Calculated properties

* monoclinic hafnium dioxide (P21/c), -3.6% uniaxial strain along [100], other dimensions held: DFT (PBEsol) energy relative to the unstrained cell 15.59 meV/atom, uniaxial stress, positive in tension -11.61 GPa
* SnSi3 (R3m), +1.6% biaxial strain in the (0001) plane, other dimensions held: SevenNet-l3i5 (machine-learned potential) energy relative to the unstrained cell 5.472 meV/atom, mean in-plane stress, positive in tension 2.211 GPa
* Zn4OTe3 (P-43m), +1.5% biaxial strain in the (001) plane: r2SCAN+SOC energy relative to the unstrained cell 2.276 meV/atom, mean in-plane stress, positive in tension 1.048 GPa
* Sn2Ge2SSe3 (Pm), +3% biaxial strain in the (001) plane, other dimensions held: rev-vdW-DF2 energy relative to the unstrained cell 11.56 meV/atom, mean in-plane stress, positive in tension 2.184 GPa
* InAlN2 (R3m), -0.8% biaxial strain in the (10-10) plane: PET-OMat-S (machine-learned potential) energy relative to the unstrained cell 1.647 meV/atom, mean in-plane stress, positive in tension -2.499 GPa
* L12 HfPt3, -0.75% biaxial strain in the (001) plane: SevenNet-0 (machine-learned potential) energy relative to the unstrained cell 1.334 meV/atom, mean in-plane stress, positive in tension -1.762 GPa
* SrLa2S2F4 (I4/mmm), +0.5% biaxial strain in the (001) plane: r2SCAN meta-GGA energy relative to the unstrained cell 0.434 meV/atom, mean in-plane stress, positive in tension 0.757 GPa
* InBSb2 (P-4m2), +2% uniaxial strain along [100], other dimensions held: HSE06 hybrid DFT energy relative to the unstrained cell 3.581 meV/atom, uniaxial stress, positive in tension 2.197 GPa
* BeZn2STe2 (P63mc), +3% biaxial strain in the (11-20) plane, other dimensions held: PET-OMAD-S (machine-learned potential) energy relative to the unstrained cell 17.44 meV/atom, mean in-plane stress, positive in tension 3.761 GPa
* wurtzite-derived Mg2SbN3, -1.6% uniaxial strain along [001]: DFT (PBEsol) energy relative to the unstrained cell 1.468 meV/atom, uniaxial stress, positive in tension -2.030 GPa
* Zr3TaC2N2 (R-3m), +3% biaxial strain in the (0001) plane: PET-OMat-S (machine-learned potential) energy relative to the unstrained cell 29.32 meV/atom, mean in-plane stress, positive in tension 12.55 GPa
* alpha′-Ag3In (Pm-3m), -1% uniaxial strain along [111]: HSE06 hybrid DFT (remark: doubtful: the k-mesh, or the interpolation on it, may be too coarse) energy relative to the unstrained cell 0.733 meV/atom, uniaxial stress, positive in tension -1.325 GPa
* Al2BP2As (I-4m2), +2% uniaxial strain along [100], other dimensions held: PET-OMat-S (machine-learned potential) energy relative to the unstrained cell 3.751 meV/atom, uniaxial stress, positive in tension 3.207 GPa
* MgO (magnesia) (P42/mnm), -1.5% uniaxial strain along [110]: rigid-ion Morse (force field) energy relative to the unstrained cell 0.699 meV/atom, uniaxial stress, positive in tension -1.151 GPa
* delafossite copper gallium oxide (R-3m), +0.8% uniaxial strain along [0001]: DFT-LDA energy relative to the unstrained cell 0.970 meV/atom, uniaxial stress, positive in tension 3.715 GPa
* TiNiSi4 (R-3m), +1.5% uniaxial strain along [11-20], other dimensions held: PET-OMat-S (machine-learned potential) energy relative to the unstrained cell 1.937 meV/atom, uniaxial stress, positive in tension 2.741 GPa
* rock-salt strontium sulphide, -0.8% uniaxial strain along [111]: r2SCAN meta-GGA energy relative to the unstrained cell 0.431 meV/atom, uniaxial stress, positive in tension -0.556 GPa
* ZnCdSn2P2As2 (C2), +3% uniaxial strain along [001], other dimensions held: DFT (PBEsol) energy relative to the unstrained cell 5.921 meV/atom, uniaxial stress, positive in tension 2.491 GPa
* CsCuSe (Cmcm), +2.4% uniaxial strain along [100], other dimensions held: r2SCAN meta-GGA energy relative to the unstrained cell 1.444 meV/atom, uniaxial stress, positive in tension 0.517 GPa
* NaScAg2Cl6 (R3), +1.5% biaxial strain in the (0001) plane: r2SCAN meta-GGA energy relative to the unstrained cell 1.568 meV/atom, mean in-plane stress, positive in tension 0.705 GPa
* AgAlS2 (silver aluminum disulfide) (R-3m), -1.2% uniaxial strain along [1-100]: DFT (PBEsol) energy relative to the unstrained cell 0.803 meV/atom, uniaxial stress, positive in tension -1.070 GPa
* Ca2PdAu (Fm-3m), +0.5% biaxial strain in the (110) plane: PET-OMat-S (machine-learned potential) energy relative to the unstrained cell 0.302 meV/atom, mean in-plane stress, positive in tension 0.405 GPa
* Na2LiInBr2Cl4 (P1), +1.6% uniaxial strain along [100]: r2SCAN meta-GGA energy relative to the unstrained cell 0.650 meV/atom, uniaxial stress, positive in tension 0.489 GPa
* CaO2 (C2/c), +3% uniaxial strain along [010]: DFT (PBEsol) energy relative to the unstrained cell 4.288 meV/atom, uniaxial stress, positive in tension 3.764 GPa